rev-vdW-DF2 gives the band of the O-H stretch of weakly hydrogen-bonded OH bonded to Si (the lower in wavenumber of 2 such; one mode per cell) at the reacting site after the step Sn-O-H* + HfCl4 → Sn-O-HfCl3* + HCl (earlier: SnCl4 binds at O-H and loses Cl as HCl, then H2O replaces the grafted group's Cl with OH, releasing HCl (three times)) on Q³ α-cristobalite SiO2(101) surface (4.9 SiOH nm⁻²) (A_cell = 1.6 nm²) (remark: such values missed their lab check in r2SCAN+rVV10; the product may have lower forms) a harmonic wavenumber of 3553 cm-1.